When the AgCu6 (11-20) surface (space group R-3) (3.4 Å thick layer) is calculated with TM (remark: doubtful: it includes the strain energy of another functional's geometry), the surface energy is 2.0 J/m². We ran HISS on the (11-20) surface of CuSiAsS (space group R3m) (9.4 Å film) (remark: doubtful: it includes the strain energy of another functional's geometry) and found that its surface energy is 0.7 J/m².